Calculations on the (110) surface of L10 FePt (P4/mmm) (3.8 Å film) with PBEsol yield an E_vac − EF of 5.1 eV.
With r2SCAN, we obtain for the (111) face of cubic BaCl2 (Fm-3m, cubic) (12.5 Å slab) a surface energy of 0.2 J m⁻².